DFT results

| Compound | Symmetry | Theory | Remark | Total magnetic moment per atom [μB/atom] |
|---|---|---|---|---|
| titanium(II) fluoride | P4₂/mnm | r2SCAN+U | the magnetic order is undecided | 0.7 |